DFT results

CF3 adsorbed on bare RuAl(110), coverage 1.00 per nm², intact
functional: r²SCAN+rVV10
remark: at best metastable, as a reacted form is lower in r2SCAN+rVV10
surface preparation energy (distortion to the adsorption geometry): 0.10 eV
adsorbate contribution to the deformation energy: 0.65 eV
interaction energy of the strained adsorbate and surface in the distortion/interaction analysis: -3.08 eV
dispersion component of the adsorption energy from the nonlocal correlation functional: -0.23 eV
ΔZPVE upon adsorption: 0.00 eV
top harmonic vibrational wavenumber of the adsorbate: 1052 1/cm

trisilylamine adsorbed on fluorinated wurtzite ZnO(10-10), with 11.9 F per nm², associative (non-dissociative) adsorption at 0.75 nm⁻²
functional: r²SCAN+rVV10
remark: the surface is metastable, as it has a lower form; a bond of the surface opens
surface preparation energy (distortion to the adsorption geometry): 0.56 eV
adsorbate contribution to the deformation energy: 0.26 eV
interaction energy of the strained adsorbate and surface in the distortion/interaction analysis: -1.79 eV
dispersion component of the adsorption energy from the nonlocal correlation functional: -0.35 eV

atomic F adsorbed on chlorinated monoclinic HfO2(-111), with 2.3 terminal Cl and 6.9 bridging Cl per nm², 0.76 adsorbates per nm²
functional: r²SCAN+rVV10
surface preparation energy (distortion to the adsorption geometry): 2.68 eV
interaction energy of the strained adsorbate and surface in the distortion/interaction analysis: -5.93 eV
dispersion component of the adsorption energy from the nonlocal correlation functional: -0.12 eV
ΔZPVE upon adsorption: 0.07 eV
top harmonic vibrational wavenumber of the adsorbate: 443 1/cm

SiMe3(NMe2) adsorbed on amorphous SiO2 with 4.1 Si-CH3 per nm², coverage 0.69 per nm², intact
functional: r²SCAN+rVV10
remark: one small patch, and a learned potential made the glass
surface preparation energy (distortion to the adsorption geometry): 0.02 eV
adsorbate contribution to the deformation energy: 0.01 eV
interaction energy of the strained adsorbate and surface in the distortion/interaction analysis: -0.64 eV
dispersion component of the adsorption energy from the nonlocal correlation functional: -0.44 eV

SF₆ adsorbed on the bare (111) facet of Pt, associative (non-dissociative) adsorption at 0.94 nm⁻²
functional: r²SCAN+rVV10
surface preparation energy (distortion to the adsorption geometry): 0.00 eV
adsorbate contribution to the deformation energy: 0.00 eV
interaction energy of the strained adsorbate and surface in the distortion/interaction analysis: -0.32 eV
dispersion component of the adsorption energy from the nonlocal correlation functional: -0.26 eV

BCl₂ on the hydroxylated (0001) face of alpha-phase Al₂O₃ bearing 15.3 bridging OH nm⁻², associative (non-dissociative) adsorption at 0.73 nm⁻²
functional: r²SCAN+rVV10
surface preparation energy (distortion to the adsorption geometry): 0.91 eV
adsorbate contribution to the deformation energy: 0.47 eV
interaction energy of the strained adsorbate and surface in the distortion/interaction analysis: -3.11 eV
dispersion component of the adsorption energy from the nonlocal correlation functional: -0.27 eV
ΔZPVE upon adsorption: 0.06 eV
top harmonic vibrational wavenumber of the adsorbate: 962 1/cm

acetylacetone (enol) adsorbed on W(110), with half a layer of O in threefold hollows (2×1), associative (non-dissociative) adsorption at 0.88 nm⁻²
functional: r²SCAN+rVV10
surface preparation energy (distortion to the adsorption geometry): 0.63 eV
adsorbate contribution to the deformation energy: 5.61 eV
interaction energy of the strained adsorbate and surface in the distortion/interaction analysis: -7.45 eV
dispersion component of the adsorption energy from the nonlocal correlation functional: -0.73 eV

MoO₂Cl₂ on clean Si(100)-p(2×2) with buckled dimers, associative (non-dissociative) adsorption at 0.85 nm⁻²
functional: r²SCAN+rVV10
remark: at best metastable, as a reacted form is lower in r2SCAN+rVV10
surface preparation energy (distortion to the adsorption geometry): 1.31 eV
adsorbate contribution to the deformation energy: 2.73 eV
interaction energy of the strained adsorbate and surface in the distortion/interaction analysis: -7.12 eV
dispersion component of the adsorption energy from the nonlocal correlation functional: -0.37 eV
ΔZPVE upon adsorption: 0.01 eV
top harmonic vibrational wavenumber of the adsorbate: 794 1/cm